First-principles data

Within r2SCAN, a (10-12)-oriented BaCa2O3 surface (P-3m1) (remark: with the H2O split) is found to have an adsorption energy of H2O of -1.77 eV.

Within r2SCAN+U+rVV10, a (0001)-oriented NiS2O6F2 surface (P-3) is found to have an adsorption energy of H2O of -0.14 eV.

a (010)-oriented BiAuO2 surface (Cmcm) was studied in r2SCAN, where its adsorption energy of H2O equals -0.50 eV.